Simulation summary

Formula & Symmetry & Case & Functional & Remark & Surface energy [J/m2] \\
\hline
(11-20) ScAu2AgGa2 surface & #164 & film thickness 4.4 Å & r2SCAN & - & 1.02 \\
(010) CsThS2F surface & #11 & film thickness 10.4 Å & r2SCAN & - & 0.70 \\
(10-11) AuAg4 surface & #166 & film thickness 7.4 Å & HSE06 & doubtful: it includes the strain energy of another functional's geometry & 0.90 \\
(101) Sr4Mg5La surface & #123 & film thickness 12.0 Å & r2SCAN & - & 0.69 \\
(11-20) YSc2Pd4Zn surface & #166 & film thickness 9.1 Å & r2SCAN & - & 1.22 \\
Sc5ZrAu4 & P4/mmm & (101) surface, 9.8 Å film & HSE06 & doubtful: it includes the strain energy of another functional's geometry & 1.54 \\
(010) Ti2Ta2Zn surface & #69 & film thickness 8.7 Å & HSE06 & doubtful: it includes the strain energy of another functional's geometry & 2.06 \\
(010) CaSn2Te3 surface & #71 & film thickness 9.4 Å & r2SCAN+SOC & doubtful: it includes the strain energy of another functional's geometry & 0.30 \\